Calculated properties

compound	space group	system	method	remark	result
Ni7Cu2	P-31m	-	EAM (force field)	-	shear modulus (Hill average) 75.69 GPa; Young's modulus (Hill average) 198.8 GPa; elastic constant C11 305.4 GPa; elastic constant C12 127.5 GPa; elastic constant C13 102.6 GPa; elastic constant C33 323.1 GPa
ZrTe	P4/nmm, no. 129	isolated sheet, 1 layer thick	r2SCAN+D3(BJ)	-	mean distance to the nearest neighbour 2.954 Å; height between the outermost atoms 4.305 Å; lattice constant a 3.774 Å
Ru2B3	P6_3/mmc, no. 194	Pd_{Ru} defect, 6.25% Pd-doped	DFT-HSE06	doubtful: the cell isn't fully relaxed	density of states within about 0.4 eV of the Fermi level 0.147 states/eV per atom
Ti2TaSi6 (0 0 1) surface	C222, no. 21	film thickness 19.6 Å	DFT-HSE06	-	work function 3.81 eV
NbNi2 (0 0 1) surface	I4/mmm, no. 139	film thickness 3.9 Å	DFT-HSE06	-	density of states within about 0.2 eV of the Fermi level 0.894 states/eV per atom
ScAgZn2 (1 1 0) surface	F-43m, no. 216	film thickness 9.0 Å	r2SCAN+SOC	-	work function 4.14 eV
ThSi2	P6/mmm	-	DFT-HSE06	-	density of states within about 0.4 eV of the Fermi level 0.451 states/eV per atom
La3Ni3Ge2	-	(001)-cut slab, approximately 8 Å thick, indexed in the ordered unit cell, with Sc on the outermost La sites	BLYP	-	density of states within about 0.2 eV of the Fermi level 1.320 states/eV per atom
FeB-type TiSi	-	Sb_{Ti} defect, 1 of 16 replaced	AM05	doubtful: it includes the strain energy of another functional's geometry	substitution energy 4.88 eV
CuC4N2H4Cl2	C2/m, no. 12	isolated sheet, N = 2 layers	r2SCAN+D3(BJ)	-	hole mass (harmonic mean over directions) 1.471 m_e; largest spin moment on one atom 0.610 μB
BaCdS2	Pnma, no. 62	Vac_{S}^{0} defect (6-fold site), 32-atom host supercell	DD-PBE0	-	calculated widest gap near the Fermi level 2.213 eV; calculated gap between filled and empty levels 2.213 eV
AlPSe3	R3, no. 146	isolated sheet, 1 layer thick	rVV10	-	mean electron mass 0.20 electron masses
MnPt4Ni5 (1 0 1) surface	P4/m, no. 83	film thickness 9.2 Å	DFT-r2SCAN	-	net moment 1.00 μB per atom
WTiC2	Pmm2	neutral C vacancy (next to 4 Ti and 2 W), 32-atom cell	DFT-r2SCAN	-	mean outward shift of the defect site's first shell of neighbours 0.086 Å; largest shift of a host atom 0.106 Å
Au5Cu2	C2/c, no. 15	-	DFT-PBEsol	-	volume 15.5 Å³ per atom
Mg2Pd3Zn	P4/mmm, no. 123	-	v2-sregTM	-	density of states within about 0.2 eV of the Fermi level 0.284 states/eV per atom
Sc2AgGa	Fm-3m	neutral C interstitial, 32-atom cell, from the pure elements	DFT-PBEsol	-	defect formation energy 0.39 eV
HfMoGe	Pnma, no. 62	-	DFT-HSE06	-	calculated band gap 0.00 eV
Sr2PdNi3Ge4	C222, no. 21	As_{Ge} defect (site 1 of 3), 1 of 12 replaced	DFT-PBEsol	-	density of states within about 0.4 eV of the Fermi level 0.580 states/eV per atom
Ba2AuN2 (0 1 0) surface	C2/c, no. 15	film thickness 8.5 Å	DFT-r2SCAN	-	ionization potential 1.78 eV
Sc2Ru3In	Cmmm, no. 65	-	DFT-PBEsol	-	lowest optical phonon at the zone centre (negative if imaginary) 84.92 cm⁻¹
beta-PbO2 (1 1 0) surface	-	film thickness 10.6 Å	DFT-r2SCAN	-	electron affinity 7.24 eV
CuAl8	I4/mmm, no. 139	-	OFR2	-	density of states within about 0.2 eV of the Fermi level 0.319 states/eV per atom
spinel Mg2VO4	-	Ca_{Mg} defect, 1 of 8 replaced	DFT-r2SCAN	-	density of states within about 0.4 eV of the Fermi level 0.211 states/eV per atom; spin polarisation near the Fermi level 99.89 %; net spin moment of the cell 4 μB; largest spin moment on one atom 0.822 μB
CrTi2ZrN4	P4/mmm, no. 123	Sn_{Zr} defect, 1 of 4 replaced	DFT-PBEsol	-	lattice constant a 4.289 Å; lattice constant c 4.307 Å; mean distance from the doped site to its 6 nearest neighbours 2.121 Å; change in volume per atom 0.137 %
CoPtSe4	C2/m, no. 12	isolated sheet, N = 2 layers	SG4	-	density of states within about 0.2 eV of the Fermi level 0.663 states/eV per atom
AuInBi	C2/m, no. 12	-	DFT-r2SCAN	-	density of states within about 0.4 eV of the Fermi level 0.348 states/eV per atom; shear modulus (Hill average) 10.90 GPa; Young's modulus (Hill average) 30.59 GPa; Poisson's ratio (Hill average) 0.403; longitudinal speed of sound in a polycrystal 2.486 km/s; transverse speed of sound in a polycrystal 1.000 km/s
VGeO4	I4_1md, no. 109	-	WC	-	largest spin moment on one atom 0.862 μB
LaPd2Sn2	C2/m	(010) surface, 10.2 Å film	TM	-	density of states within about 0.2 eV of the Fermi level 0.601 states/eV per atom
Y6CoCu5	C2/m, no. 12	-	DFT-HSE06	-	density of states within about 0.4 eV of the Fermi level 0.555 states/eV per atom
Rb2PdF6 (1 1 1) surface	Fm-3m, no. 225	film thickness 19.8 Å	sX-LDA	-	electron affinity 4.63 eV
Pb4SnSe5 (1 0 0) surface	C2/m, no. 12	film thickness 6.2 Å	HSE12	-	calculated band gap 1.00 eV